Computed values

| Formula | System | Theory | Remark | Transition level above valence band (+2/0) [eV] | Pressure coefficient of the transition level's height above the valence band (+2/0) [meV/GPa] | Pressure coefficient of the transition level's depth below the conduction band (+2/0) [meV/GPa] |
|---|---|---|---|---|---|---|
| 4H-silicon carbide | As–P defect pair (As_{Si}–P_{Si}), lowest formation energy configuration for each q | HSE06 hybrid DFT | the pair may not be bound; its two charges lie on unlike sites or axes; not checked against measurements | 2.83 | 18 | -16 |